At the r2SCAN level, Cu11Zn (space group P2/m) shows a DOS at the Fermi level of 0.28 per eV per atom.

According to r2SCAN, W5Al (space group Cmmm) has a DOS at the Fermi level of 0.42 per eV per atom.

At the r2SCAN level, Cu3Au8In2 (space group Cmmm) shows a DOS at the Fermi level of 0.31 per eV per atom.

According to r2SCAN, V6MoFe5 (space group Immm) has a DOS at the Fermi level of 0.77 per eV per atom.

According to r2SCAN+rVV10, Ca2In2Bi3 (space group C2/m) has a DOS at the Fermi level of 0.22 per eV per atom.

At the r2SCAN level, HfNi5Si (space group P4/mmm) shows a DOS at the Fermi level of 0.24 per eV per atom.

At the r2SCAN+rVV10 level, BaNbS4 (space group C2/c) shows a DOS at the Fermi level of 0.24 per eV per atom.

According to r2SCAN, Sc3Zr2Ag (space group P4/mmm) has a DOS at the Fermi level of 1.10 per eV per atom.

According to r2SCAN, Ba2Ta15O32 (space group R-3) has a DOS at the Fermi level of 0.20 per eV per atom.

At the r2SCAN level, CaYCu2 (space group Amm2) shows a DOS at the Fermi level of 0.61 per eV per atom.

According to r2SCAN, Ca2LaAg2Sn2 (space group R-3m) has a DOS at the Fermi level of 0.37 per eV per atom.

At the r2SCAN level, Ni3Zn2 (space group R-3m) shows a DOS at the Fermi level of 0.65 per eV per atom.

According to r2SCAN, La3Ag8Al3 (space group C2/m) has a DOS at the Fermi level of 0.59 per eV per atom.

According to r2SCAN, YRhAgAu (space group Pmmm) has a DOS at the Fermi level of 0.11 per eV per atom.

At the r2SCAN level, YSc3As4 (space group Cmmm) shows a DOS at the Fermi level of 0.10 per eV per atom.

According to r2SCAN+rVV10, ErHCl (space group R-3m) has a DOS at the Fermi level of 0.15 per eV per atom.

According to r2SCAN, TiNbB3 (space group Cmcm) has a DOS at the Fermi level of 0.15 per eV per atom.

According to r2SCAN, Ag8Zn2Sn (space group P2/m) has a DOS at the Fermi level of 0.27 per eV per atom.

According to r2SCAN, HfTiRhIr (space group F-43m) has a DOS at the Fermi level of 1.06 per eV per atom.

According to r2SCAN, BaNiRuAs2 (space group I-4m2) has a DOS at the Fermi level of 0.71 per eV per atom.

According to r2SCAN+rVV10, TlSn2Br6 (space group C2/m) has a DOS at the Fermi level of 0.13 per eV per atom.

At the r2SCAN level, La2Bi2O7 (space group Fd-3m) shows a DOS at the Fermi level of 0.49 per eV per atom.

According to r2SCAN, MoPt12Al3 (space group P4/mmm) has a DOS at the Fermi level of 0.52 per eV per atom.

According to r2SCAN, Rh2BiSb (space group P-6m2) has a DOS at the Fermi level of 0.52 per eV per atom.